Calculated properties

Compound; Space group; Case; Method; Cleavage energy [J/m2]
MgBi₂F₁₂; P1̄; 2D sheet, 1-layer; HSE06+D3; 0.18
Mo5Se8Te2; Cm; sheet, 1 layer; PET-MAD-S 1.6+D3(BJ) (machine-learned potential); 0.44
WSnS₄; Cm; 2D sheet, N = 2 layers; rVV10; 0.42
AuI; C2/m; sheet, 1 layer; PBEsol+D3(BJ); 0.40
Po₂Bi₂S; R3̄m; 2D sheet, 1-layer; PET-MAD-S 1.6+D3(BJ) (machine-learned potential); 0.37
strontium diiodide (SrI₂); R3̄m; 2D sheet, N = 2 layers; r²SCAN+D3(BJ); 0.15
ZrSe2; P63mc; sheet, 4 layers; r²SCAN+rVV10; 0.29
titanium(II) chloride (TiCl₂); Fmm2; 2D sheet, N = 2 layers; HSE06+D3; 0.25
VSnS₄; C2/m; 2D sheet, 1-layer; rVV10; 0.40
SbAsTe3; Pnma; sheet, 2 layers; r²SCAN+D3(BJ); 0.39
VMn₃Te₈; R3̄m; 2D sheet, N = 2 layers; rVV10; 0.49
In4Ga2Te3Se3; Cm; sheet, 1 layer; r²SCAN+rVV10; 0.25
AuCoF6; P-1; sheet, 3 layers; rVV10; 0.40
Sb2STe2; Pm; sheet, 2 layers; MACE-MPA-0+D3(BJ) (machine-learned potential); 0.44
niobium disulphide (NbS₂); R3m; 2D sheet, N = 4 layers; r²SCAN+D3(BJ); 0.59
ZrSnS₄; P2₁/m; 2D sheet, 1-layer; rVV10; 0.35
rhombohedral chromium trichloride; -; 2D sheet, N = 2 layers; r²SCAN+rVV10; 0.23
ZrPt₂S₆; C2/m; 2D sheet, N = 2 layers; rVV10; 0.43
HfSn2S6; C2/m; sheet, 2 layers; MACE-MPA-0+D3(BJ) (machine-learned potential); 0.39
α-tin(II) selenide; Pnma; 2D sheet, N = 3 layers; r²SCAN+rVV10; 0.50
Na₂TcI₆; R3̄; 2D sheet, 1-layer; rVV10; 0.35
ordered BiSbS₁.₅Te₁.₅; P2/m; 2D sheet, 1-layer; PET-MAD-S 1.6+D3(BJ) (machine-learned potential); 0.31
manganese disulphide (MnS₂); P3̄m1; 2D sheet, N = 2 layers; LDA; 0.32
MoReS₃Te; Pmn2₁; 2D sheet, 1-layer; r²SCAN+D3(BJ); 0.53